Simulation summary

We ran optB88-vdW//r2SCAN+rVV10 on the reaction O-[C4H12NSi]* + Mo(NMe2)4 → O-Mo(NMe2)3* + [C4H12NSi]NMe2 (Mo(NMe2)4 = tetrakis(dimethylamido)molybdenum) at a full inhibitor layer of bis(dimethylamino)dimethylsilane (bound by SiMe2(NMe2)2 + H* → SiC4H12N* + C2H7N; 2.1 per nm²), less one molecule per cell, on amorphous SiO2 with 4.1 OH/nm² (1.45 nm² surface unit cell) (remark: not checked against measurements; one patch of a glass that a learned potential made; the reference layer relaxed to a lower form; the slab has a lower form) and found that its ΔE_r for forming the adsorbed products from the non-interacting reactants is -0.17 eV and its ΔE_rxn (separated reactants → separated products) is 0.76 eV. When the reaction Ru(tmm)(CO)3 → C7H5O3Ru* + H* (by C-H scission; Ru(tmm)(CO)3 = tricarbonyl(trimethylenemethane)ruthenium) at a full inhibitor layer of benzenethiol (bound by PhSH → C6H5S* + ½ H2; 1.9 per nm²) on clean Ru(0001) (1.57 nm² surface unit cell) is calculated with rev-vdW-DF2//r2SCAN+rVV10 (remark: not checked against measurements; the inhibitors move aside, over an unknown barrier), the ΔE_r for forming the adsorbed products from the non-interacting reactants is -0.15 eV. When the reaction [C6H6N]* + ZrCl4 → Cl* + [C6H6N]ZrCl3 at a full inhibitor layer of aniline (bound by aniline + OH* → C6H6N* + H2O; 4.2 per nm²), less one molecule per cell, on amorphous HfO2 with 6.7 OH/nm² (1.19 nm² surface unit cell) is calculated with rev-vdW-DF2//r2SCAN+rVV10 (remark: not checked against measurements; one patch of a glass that a learned potential made), the ΔE_rxn (separated reactants → separated products) is 0.21 eV. When the reaction MoCl5 → MoCl4* + Cl* at a full inhibitor layer of octylphosphonic acid (bound by OctPO3H2 → OctPO3H2*; 4.5 per nm²), less one molecule per cell, on amorphous Al2O3 with 7.2 OH/nm² (1.11 nm² surface unit cell) is calculated with r2SCAN+rVV10 (remark: not checked against measurements; a product has no bond to the surface, and might desorb; a surface atom is drawn up, over an unknown barrier; one patch of a glass that a learned potential made; the reference layer relaxed to a lower form; the slab has a lower form), the ΔE_r for forming the adsorbed products from the non-interacting reactants is -1.23 eV.